A Zn atom (bonded to 4 O; 3.68 Å from the defect) at interstitial H (charge -1; as H on metal; nearest metals Zn at 1.6 Å, Zn at 1.7 Å, Zn at 2.5 Å, Zn at 3.0 Å and Ga at 3.0 Å) in amorphous Ga-Zn-O with Ga:Zn = 1:5 was studied in r²SCAN (remark: not checked against measurements; a learned potential made the glass; usually not the lowest form at this charge; includes a lasting rearrangement of the glass; without the cell's charged background, about 0.2 eV higher per unit of positive charge; with the core hole its sign may differ), where its Zn 1s XPS binding energy shift (initial-state approximation) referenced to the mean of all Zn sites in the defect-free film equals 0.45 eV and its change in the atom's initial-state Zn 1s binding energy on introducing the defect equals -0.03 eV.
A Zn atom (bonded to 4 O; 2.52 Å from the defect) at interstitial H (charge -1; as a hydroxyl; nearest metals Zn at 2.5 Å, Zn at 2.5 Å, Zn at 2.5 Å, Zn at 2.6 Å and Zn at 3.1 Å) in amorphous In-Zn-O with In:Zn = 1:5 was studied in r²SCAN (remark: not checked against measurements; a learned potential made the glass; it may ionize in a larger cell; metals trap two of the electrons, and in HSE06 such forms are almost never as stable as charge +1; without the cell's charged background, about 0.2 eV higher per unit of positive charge; with the core hole its sign may differ), where its Zn 1s XPS binding energy shift (initial-state approximation) referenced to the mean of all Zn sites in the defect-free film equals 0.02 eV and its change in the atom's initial-state Zn 1s binding energy on introducing the defect equals 0.08 eV.
Within r²SCAN, a Zn atom (bonded to 3 O; to 4 O without the defect; 1.75 Å from the defect) at an O vacancy holding one H (charge -1; as H on metal; the missing O was bonded to 4 Zn; nearest metals Zn at 1.7 Å, Zn at 1.7 Å, Zn at 1.9 Å, Zn at 2.3 Å and Zn at 3.2 Å) in amorphous In-Zn oxide (In:Zn = 1:2) (remark: not checked against measurements; a learned potential made the glass; it may ionize in a larger cell; metals trap two of the electrons, and in HSE06 such forms are almost never as stable as charge +1; without the cell's charged background, about 0.2 eV higher per unit of positive charge; with the core hole its sign may differ) is found to have a Zn 1s XPS binding energy shift (initial-state approximation) referenced to the mean of all Zn sites in the defect-free film of 0.22 eV and a change in the atom's initial-state Zn 1s binding energy on introducing the defect of 0.66 eV.
A Zn atom (bonded to 4 O; 3.51 Å from the defect) at an O vacancy holding one H (charge +1; as H on metal; the missing O was bonded to 1 Ga and 3 Zn; nearest metals Ga at 1.8 Å, Zn at 2.0 Å, Zn at 2.3 Å, Zn at 3.1 Å and Ga at 3.4 Å) in amorphous Ga-Zn-O with Ga:Zn = 1:2 was studied in r²SCAN (remark: not checked against measurements; a learned potential made the glass; includes a lasting rearrangement of the glass; without the cell's charged background, about 0.2 eV higher per unit of positive charge; with the core hole its sign may differ), where its Zn 1s XPS binding energy shift (initial-state approximation) referenced to the mean of all Zn sites in the defect-free film equals 0.41 eV and its change in the atom's initial-state Zn 1s binding energy on introducing the defect equals 0.50 eV.
Within r²SCAN, a Zn atom (bonded to 4 O; 3.03 Å from the defect) at an O vacancy (charge +2; the missing O was bonded to 3 Ga and 1 Zn; nearest metals Ga at 2.4 Å, Ga at 2.4 Å, Ga at 2.5 Å, Zn at 2.7 Å and Zn at 3.0 Å) in amorphous Ga-Zn oxide (Ga:Zn = 2:1) (remark: not checked against measurements; a learned potential made the glass; includes a lasting rearrangement of the glass; without the cell's charged background, about 0.2 eV higher per unit of positive charge; with the core hole its sign may differ) is found to have a Zn 1s XPS binding energy shift (initial-state approximation) referenced to the mean of all Zn sites in the defect-free film of 0.00 eV and a change in the atom's initial-state Zn 1s binding energy on introducing the defect of 0.11 eV.
Within r²SCAN, a Zn atom (neighbours O at 1.92, 2.09 and 2.13 Å; H at 1.54 Å; nearest metal Zn at 3.04 Å; 1.54 Å from the defect) at an O vacancy with one H 3.6 Å away (charge -1; as H on metal; the missing O was bonded to 1 In, 2 Ga and 1 Zn; the metals nearest to the vacant site are Ga at 1.3 Å, In at 1.7 Å, Zn at 2.7 Å, Ga at 3.1 Å and Zn at 3.3 Å) in amorphous In-Ga-Zn-O (In:Ga:Zn = 2:1:3) (remark: not checked against measurements; a learned potential made the glass; metals trap two of the electrons, and in HSE06 such forms are almost never as stable as charge +1; without the cell's charged background, about 0.2 eV higher per unit of positive charge; with the core hole its sign may differ) is found to have a Zn 1s XPS binding energy shift (initial-state approximation) referenced to the mean of all Zn sites in the defect-free film of 0.29 eV and a change in the atom's initial-state Zn 1s binding energy on introducing the defect of 0.36 eV.
A Zn atom (neighbours O at 1.98, 1.99 and 2.08 Å; H at 1.58 Å; nearest metal Zn at 3.00 Å; 1.58 Å from the defect) at an O vacancy holding one H (charge -1; as H on metal; the missing O was bonded to 2 In and 2 Zn; nearest metals Zn at 2.1 Å, In at 2.2 Å, In at 2.3 Å, Zn at 2.8 Å and Zn at 3.0 Å) in amorphous In-Zn oxide (In:Zn = 1:3) was studied in r²SCAN (remark: not checked against measurements; a learned potential made the glass; it may ionize in a larger cell; metals trap two of the electrons, and in HSE06 such forms are almost never as stable as charge +1; without the cell's charged background, about 0.2 eV higher per unit of positive charge; with the core hole its sign may differ), where its Zn 1s XPS binding energy shift (initial-state approximation) referenced to the mean of all Zn sites in the defect-free film equals 0.40 eV and its change in the atom's initial-state Zn 1s binding energy on introducing the defect equals 0.14 eV.
A Zn atom (bonded to 4 O; 3.42 Å from the defect) at interstitial H (charge -1; as H on metal; nearest metals Zn at 1.6 Å, Zn at 1.8 Å, Ga at 2.9 Å, Zn at 3.2 Å and Zn at 3.3 Å) in amorphous Ga-Zn-O with Ga:Zn = 1:1 was studied in r²SCAN (remark: not checked against measurements; a learned potential made the glass; usually not the lowest form at this charge; without the cell's charged background, about 0.2 eV higher per unit of positive charge; with the core hole its sign may differ), where its Zn 1s XPS binding energy shift (initial-state approximation) referenced to the mean of all Zn sites in the defect-free film equals 0.44 eV and its change in the atom's initial-state Zn 1s binding energy on introducing the defect equals 0.26 eV.
A Zn atom (bonded to 4 O; 2.97 Å from the defect) at interstitial H (charge -1; as a hydroxyl; nearest metals Zn at 2.3 Å, Zn at 2.4 Å, Zn at 2.5 Å, In at 2.5 Å and Zn at 2.8 Å) in amorphous In-Ga-Zn-O (In:Ga:Zn = 5:1:6) was studied in r²SCAN (remark: not checked against measurements; a learned potential made the glass; it may ionize in a larger cell; metals trap two of the electrons, and in HSE06 such forms are almost never as stable as charge +1; without the cell's charged background, about 0.2 eV higher per unit of positive charge; with the core hole its sign may differ), where its Zn 1s XPS binding energy shift (initial-state approximation) referenced to the mean of all Zn sites in the defect-free film equals -0.13 eV and its change in the atom's initial-state Zn 1s binding energy on introducing the defect equals -0.06 eV.
Within r²SCAN, a Zn atom (bonded to 3 O and 1 H; to 4 O without the defect; 1.72 Å from the defect) at an O vacancy with one H 2.0 Å away (charge -1; as H on metal; the missing O was bonded to 1 In and 2 Ga; the metals nearest to the vacant site are In at 1.5 Å, Ga at 2.0 Å, Ga at 2.6 Å, Zn at 3.3 Å and Ga at 3.4 Å) in amorphous In-Ga-Zn-O (In:Ga:Zn = 2:3:1) (remark: not checked against measurements; a learned potential made the glass; it may ionize in a larger cell; metals trap two of the electrons, and in HSE06 such forms are almost never as stable as charge +1; without the cell's charged background, about 0.2 eV higher per unit of positive charge; with the core hole its sign may differ) is found to have a Zn 1s XPS binding energy shift (initial-state approximation) referenced to the mean of all Zn sites in the defect-free film of -0.39 eV and a change in the atom's initial-state Zn 1s binding energy on introducing the defect of -0.08 eV.
A Zn atom (bonded to 4 O; 3.67 Å from the defect) at an O vacancy holding one H (charge -1; as H on metal; the missing O was bonded to 1 In, 1 Ga and 1 Zn; nearest metals Zn at 2.2 Å, Ga at 2.2 Å, In at 2.5 Å, Ga at 2.8 Å and Zn at 3.1 Å) in amorphous In-Ga-Zn-O (In:Ga:Zn = 1:4:1) was studied in r²SCAN (remark: not checked against measurements; a learned potential made the glass; it may ionize in a larger cell; metals trap two of the electrons, and in HSE06 such forms are almost never as stable as charge +1; without the cell's charged background, about 0.2 eV higher per unit of positive charge; with the core hole its sign may differ), where its Zn 1s XPS binding energy shift (initial-state approximation) referenced to the mean of all Zn sites in the defect-free film equals -0.04 eV and its change in the atom's initial-state Zn 1s binding energy on introducing the defect equals 0.03 eV.
Within r²SCAN, a Zn atom (bonded to 4 O; 3.27 Å from the defect) at an O vacancy holding one H (charge -1; as H on metal; the missing O was bonded to 2 In and 1 Zn; nearest metals In at 1.8 Å, In at 1.9 Å, Zn at 2.2 Å, Ga at 3.3 Å and Zn at 3.5 Å) in amorphous InGaZnO4 (cooled at 3 K/ps) (remark: not checked against measurements; a learned potential made the glass; it may ionize in a larger cell; metals trap two of the electrons, and in HSE06 such forms are almost never as stable as charge +1; without the cell's charged background, about 0.2 eV higher per unit of positive charge; with the core hole its sign may differ) is found to have a Zn 1s XPS binding energy shift (initial-state approximation) referenced to the mean of all Zn sites in the defect-free film of 0.10 eV and a change in the atom's initial-state Zn 1s binding energy on introducing the defect of -0.01 eV.
Within r²SCAN, a Zn atom (bonded to 4 O; 3.09 Å from the defect) at an O vacancy (charge +2; the missing O was bonded to 4 Zn; nearest metals Zn at 2.4 Å, Zn at 2.8 Å, Zn at 3.0 Å, Zn at 3.1 Å and Ga at 3.6 Å) in amorphous In-Ga-Zn-O (In:Ga:Zn = 1:3:6) (remark: not checked against measurements; a learned potential made the glass; includes a lasting rearrangement of the glass; without the cell's charged background, about 0.2 eV higher per unit of positive charge; with the core hole its sign may differ) is found to have a Zn 1s XPS binding energy shift (initial-state approximation) referenced to the mean of all Zn sites in the defect-free film of 0.57 eV and a change in the atom's initial-state Zn 1s binding energy on introducing the defect of 0.27 eV.
Within r²SCAN, a Zn atom (bonded to 4 O; 3.13 Å from the defect) at interstitial H (charge -1; as a hydroxyl; nearest metals In at 2.6 Å, In at 2.6 Å, Zn at 2.8 Å, In at 2.9 Å and Zn at 3.1 Å) in amorphous In-Ga-Zn-O (In:Ga:Zn = 2:1:2) (remark: not checked against measurements; a learned potential made the glass; it may ionize in a larger cell; metals trap two of the electrons, and in HSE06 such forms are almost never as stable as charge +1; without the cell's charged background, about 0.2 eV higher per unit of positive charge; with the core hole its sign may differ) is found to have a Zn 1s XPS binding energy shift (initial-state approximation) referenced to the mean of all Zn sites in the defect-free film of 0.04 eV and a change in the atom's initial-state Zn 1s binding energy on introducing the defect of -0.25 eV.